Rb4RaSrAg2 [No. 160] by r2SCAN+rVV10 → density 2.88 g/cm³, energy above competing phases 42 meV/atom, cohesive energy 1.73 eV/atom, states at Fermi level 0.66 per eV per atom